MACE-MPA-0 (machine-learned potential) gives CoAu2Ag (Pmm2) (+1% biaxial strain in the (001) plane) a volume of 16.6 Å³/atom.
LDA gives cubic CsPbBr3 (Pm-3m) (+0.75% biaxial strain in the (001) plane) a density of 4.904 g/cm³, a mean distance to the nearest neighbour of 3.142 Å, a shortest distance from Cs to its first shell of neighbours of 4.104 Å, a longest distance from Cs to its first shell of neighbours of 4.122 Å and a strain normal to the (001) plane of -0.167 %. Experiment gives unstrained CsPbBr3 (orthorhombic, Pnma) a density of 4.87 g/cm³ (300 K).
PBEsol gives hexagonal zinc selenide (-0.5% uniaxial strain along [0001]) a lattice constant a of 3.979 Å, a lattice constant c of 6.497 Å, a density of 5.380 g/cm³, a mean distance to the nearest neighbour of 2.437 Å, a shortest distance from Se to its first shell of neighbours of 2.437 Å and a longest distance from Se to its first shell of neighbours of 2.437 Å. In experiments on unstrained ZnSe (wurtzite, P63mc), a = 4, c = 6.54 Å (300 K) and the density is 5.28 g/cm³.
PBEsol+U gives Pb$_2$SnTiO$_6$ (No. 99) a mean electron effective mass of 0.41 m_e.
PBE predicts that an ultrathin sheet of rhenium sulfide selenide (on the lattice of TaSeS) (remark: doubtful) has a work function of 3.84 eV.
PBE0@PBE gives LaLuAl$_2$O$_6$ (No. 164) (at 3 GPa) a theoretical band gap of 6.10 eV.
PBEsol predicts that Au3In3N2Bi2 (P4mm) has a lattice constant a of 4.372 Å, a lattice constant c of 10.81 Å, a density of 11.10 g/cm³ and a mean distance to the nearest neighbour of 2.401 Å.
PBE gives Ta2O5 (Cmmm) (+1.5% biaxial strain in the (001) plane) a longest distance from O to its first shell of neighbours of 2.264 Å and a strain normal to the (001) plane of -0.163 %.